Calculated properties

Ge48Se47Te5 glass | r2SCAN with HSE06's shift (remark: a learned potential made the glass) | refractive index at a wavelength of 1550 nm: 3.540